CuTeSeI in P2₁/c was studied in HSE, where its theoretical electronic band gap equals 1.78 eV.
Within r²SCAN, BaTa4O6 in P4/mmm is found to have a formation energy of -2.67 eV atom⁻¹.
Within PBEsol, with HSE06's band energies, Al₅AsP₄ in I-4 (carriers: electrons) is found to have a mobility of electrons along the most favourable axis, calculated with full matrix elements of 610 cm²/(V s), a basal-plane electron mobility (tetragonal, trigonal or hexagonal crystal) of 600 cm²/(V s), a μe ∥ c in a uniaxial crystal of 610 cm²/(V s), a product of the electron mobility and the 3/2 power of the relative DOS effective mass of 380 cm²/(V s), an electron momentum scattering time of 110 fs and an n-type Seebeck coefficient magnitude predicted by that model for 10¹⁸ carriers/cm³ of 400 μV/K.
Within r²SCAN, LaSmTa2O8 in C2 is found to have a formation energy of -3.52 eV atom⁻¹.
In the lab, Cu2HgGeS4 (I-42m) shows a density of 5.5339 g/cm³ (tetragonal, low-temperature modification, X-ray density). Within r²SCAN, stannite Cu₂HgGeS₄ is found to have a density of 5.52 g/cc, a ΔE vs. competing phases of -1 meV atom⁻¹ and a cohesive energy of 3.37 eV atom⁻¹.
Within Meep, on r2SCAN, Ba₃RuOH₆ in P4/mbm is found to have a wire-grid extinction ratio (ER) at λ = 193 nm of 31.5 dB and a wire grid polarizer transmission (193 nm) of 30 %.
TiNb₄O₅ in R-3m was studied in GGA-PBEsol, where its magnetization M equals 0.00 μB/atom.
Tm₆BiO₁₂ in R-3 was studied in r²SCAN (remark: 4f moments left out), where its maximum local magnetic moment equals 0.16 μB, its saturation magnetization equals 0.05 T, its absolute spin polarisation at the Fermi level equals 100 % and its lowest energy among non-FM spin configurations, referenced to FM equals 13 meV per magnetic atom.